{"compound": "CoZnO2", "space_group": "P3m1", "system": "(0001) in-plane biaxial strain of +0.75%", "method": "PET-OMat-S (machine-learned potential)", "remark": "not the ground state", "total energy per atom referenced to zero strain [meV atom⁻¹]": 0.957, "average of the two in-plane principal stresses (tension taken as positive) [GPa]": 1.614}
{"compound": "wurtzite ZnSe", "space_group": "P63mc", "system": "+3% biaxial strain in the (0001) plane", "method": "Stillinger-Weber (force field)", "total energy per atom referenced to zero strain [meV atom⁻¹]": 14.99, "average of the two in-plane principal stresses (tension taken as positive) [GPa]": 3.644}
{"compound": "Mn3Ir", "space_group": "P6_3/mmc", "system": "under uniaxial strain of +4.5% in the [1-100] direction", "method": "SevenNet-0 (machine-learned potential)", "total energy per atom referenced to zero strain [meV atom⁻¹]": 6.013, "longitudinal stress in uniaxial tension (+) or compression (−) [GPa]": 6.103}
{"compound": "Ta2WMoP4", "space_group": "Pmm2", "system": "under uniaxial strain of -1% in the [100] direction", "method": "PET-OMAD-S (machine-learned potential)", "total energy per atom referenced to zero strain [meV atom⁻¹]": 0.920, "longitudinal stress in uniaxial tension (+) or compression (−) [GPa]": -2.023}